First-principles data

[r2SCAN+rVV10] orthorhombic hafnium trisulfide (130) in Cmcm, #63, outermost layer S, subsurface S and HfS, from the bulk band edges: electron affinity = 4.7 eV
[HSE06] double perovskite barium gadolinium niobate (001) in I4/m, #87, outermost layer GdNbO4, subsurface O, from the bulk band edges: electron affinity = 1.5 eV
[HSE06] orthorhombic BaSnS3 (011) in Pnma, #62, outermost layer S, subsurface Sn, from the bulk band edges: electron affinity = 4.4 eV
[r²SCAN] tetragonal Mg2HgZnS4 (110) in I-42m, #121, outermost layer S, subsurface 2 Mg, from the bulk band edges: electron affinity = 4.0 eV
[HSE06] cubic MgCd3S4 (110) in P-43m, #215, outermost layer MgCdS2, subsurface Cd2S2, from the bulk band edges: electron affinity = 4.1 eV
[HSE06] tetragonal Ba8HfTi7O24 (110) in I4mm, #107, outermost layer a half layer of O, subsurface Ba4HfTi3O4, from the bulk band edges: electron affinity = 3.7 eV
[r2SCAN+rVV10] Mg2MnTe3 in Cc, (010) surface, ending in MgMnTe2 over Mg2Te2, from the bulk band edges: electron affinity = 3.4 eV
[HSE06] SrY2O4 in Cmcm, (001) surface, ending in O over Y, from the bulk band edges: electron affinity = 1.4 eV
[r²SCAN] monoclinic Ba2LaNbO6 (001) in C2/m, #12, outermost layer a half layer of La, subsurface O, from the bulk band edges: electron affinity = -0.4 eV
[HSE06] alpha-manganese molybdate (010), outermost layer 2 O (out of 6 O), subsurface Mn, a half layer of Mo, 4 O (out of 6 O) and Mn2Mo2O4, from the bulk band edges: electron affinity = 3.0 eV
[r2SCAN+rVV10] triclinic Sc(NH3)Br3 (010) in P-1, #2, outermost layer Br, subsurface Br, from the bulk band edges: electron affinity = 4.1 eV
[r2SCAN+U] tetragonal LiCaUF8 (110) in I-4, #82, outermost layer F, subsurface Ca, from the bulk band edges: electron affinity = 6.1 eV
[HSE06] trigonal NiAs2O6 (10-12) in P-31m, #162, outermost layer O, subsurface As, from the bulk band edges: electron affinity = 4.5 eV
[HSE06] TlAlBr4 in P2/c, (001) surface, ending in half a plane of Tl over Br, from the bulk band edges: electron affinity = 1.9 eV
[HSE06] Ti2Pd2InBi in I-42d, (001) surface, ending in half a plane of Pd over Ti2InBi, from the bulk band edges: electron affinity = 3.7 eV
[HSE06] beta-sodium azide (10-14), outermost layer N, subsurface NaN, from the bulk band edges: electron affinity = 1.0 eV
[HSE06] tetragonal LiGdCl4 (112) in I41/a, #88, outermost layer a half layer of Cl, subsurface Cl, a half layer of Cl and Cl, from the bulk band edges: electron affinity = 3.3 eV
[HSE06] cubic NiGaCr4Se8 (111) in F-43m, #216, outermost layer Ga, subsurface 4 Se, from the bulk band edges: electron affinity = 5.5 eV
[r²SCAN] monoclinic Cu2Al2TeSe3 (20-1) in C2, #5, outermost layer Cu, subsurface Se, from the bulk band edges: electron affinity = 3.8 eV
[HSE06] cubic Rb2LiDyBr6 (110) in Fm-3m, #225, outermost layer a half layer of Br, subsurface Rb2LiDyBr2, from the bulk band edges (remark: 4f levels left out): electron affinity = 2.4 eV
[HSE06] monoclinic hafnium titanate (010) in P2/c, #13, outermost layer 2 O, subsurface Hf, from the bulk band edges: electron affinity = 4.3 eV
[r²SCAN] MnIn2Zr2S6 in C2/m, (10-1) surface, ending in 3 S over MnIn2Zr2, from the bulk band edges: electron affinity = 3.9 eV
[HSE06] orthorhombic Bi3FeO6 (110) in Cmc21, #36, outermost layer O, subsurface Bi, O and Fe, from the bulk band edges: electron affinity = 2.9 eV
[HSE06] rhombohedral Sn3GeTe4 (11-20) in R3m, #160, outermost layer a half layer of Sn2Te2, subsurface SnGeTe2, from the bulk band edges: electron affinity = 3.9 eV